First-principles data

Within derived from G0W0@HSE06, ordered In0.5Al0.5Sb (P-4m2) is found to have a widening of HSE06's gap by G0W0 of 0.22 eV.
BaSrMgWO6 (F-43m) was studied in r²SCAN+U, where its volume equals 12.9 Å³ per atom.
TiO(SO4) (C2/c) was studied in r2SCAN meta-GGA, where its formation energy equals -2.23 eV per atom. Measurements on TiO(SO4) (phase not stated) find a formation enthalpy of -1637 kJ/mol (298 K).
ordered ZnTe0.5Se0.5 (P-4m2) was studied in r2SCAN meta-GGA, where its density equals 5.48 g/cm³, its energy above competing phases equals 25 meV/atom and its cohesive energy equals 2.62 eV/atom.
Within r2SCAN meta-GGA, K2NaAlO3 (C2/m) is found to have a formation energy of -2.19 eV per atom.
Within HSE06 hybrid DFT, Li2Te (P63/mmc) is found to have a calculated band gap of 2.78 eV.
LiFe6Ge6 (P6/mmm) was studied in r2SCAN meta-GGA, where its formation energy equals -0.09 eV per atom.
Within r2SCAN meta-GGA, PbSb2O6-type strontium metaantimonate is found to have a bulk modulus of 102 GPa.
Within r2SCAN meta-GGA, Ca2RhCu3 (Cm) is found to have a volume of 18.2 Å³ per atom.
Within r2SCAN meta-GGA, half-Heusler MgPtSb(331) surface is found to have a surface energy of 0.99 J/m².
NaCaSiO3(OH) (P21) was studied in r²SCAN+rVV10, where its formation energy equals -2.67 eV per atom.
Within the relaxation of a second structure type (r²SCAN), CeNiBi (F-43m) is found to have a calculated functional's gap in the ZrBeSi-type form of 0.00 eV.